DFT results

a-SiO2 with 4.1 surface OH sites per nm², band of the bend of OH bonded to Si (mixed with the motion of the slab's own bonds; Si-O stretch of OH bonded to Si; the 2nd highest in wavenumber of 3 such; one mode per cell) at the reacting site after the step O-H* + SiMe3Cl → O-SiMe3* + HCl, simulation cell of 1.5 nm²
functional: r²SCAN+rVV10
remark: one small patch, and a learned potential made the glass; the product may have lower forms
share of the assigned vibration in the band: 43 %